Formula; Theory; Result
Pm-3m TiRe(100) on Pm-3m FeCo(110); r2SCAN+rVV10; "work of separation 5.02 J m⁻²; shortest distance across the interface 2.41 angstrom; work function difference (TiRe minus FeCo) -0.210 eV"
hexagonal Mg(0001) with a CrSi2-type NbGe2(0001) overlayer; r2SCAN+rVV10; "work of separation 1.80 J m⁻²; shortest distance across the interface 2.61 angstrom; work function difference (NbGe2 minus Mg) 0.471 eV"